First-principles data

AMSET in r²SCAN with spin-orbit coupling gives CuAlSi2As4 (No. 82) (temperature: 300, carriers: holes, doping: 18) a Seebeck coefficient with 10¹⁸ holes per cm³ at 300 K by AMSET of 436 μV/K.